Ga₃InSe₃S [#156], zinc substituting for gallium (Zn_{Ga}) (next to 1 In and 3 Se), substitution level 1/12 by DFT (LDA) (remark: doubtful) → M_tot per cell 0.466 μB, highest spin moment of any atom 0.039 μB
Al₈P₃As₅ [#8], sulfur substituting for arsenic (S_{As}) (site 3 of 5), substitution level 1/10 by PBEsol0 (remark: doubtful) → M_tot per cell 0.000 μB, highest spin moment of any atom 0.000 μB